Computed values

Compound	Space group	Method	α<sub>s</sub> (opaque sample) [%]	Visible transmittance T<sub>vis</sub> at a film thickness of 10 nm [%]	Hyperbolic spectral bandwidth Δ(ħω) [eV]	⟨ε<sub>2</sub>^inter⟩ (800–2500 nm)
La2BiAs	P63/mmc	r2SCAN+rVV10	63	38	0.00	8.8